DFT results

r2SCAN+rVV10 run on Na2 Se2 (P6₃/mmc), T = 300 K finished: frequency below which heat is carried in 100 nm grains (50%) = 50 cm-1, frequency below which heat is carried in 100 nm grains (90%) = 88 cm-1